Simulation summary

formula & space group & case & method & lowest vibrational frequency of a small supercell strained 15% in tension (rigid translations removed, imaginary shown as negative) [THz] \\
\hline
Al$_{3}$Sc & Pm$\bar{3}$m & L1_2 phase, under uniaxial tensile stress along [221] & r2SCAN & 0.84 \\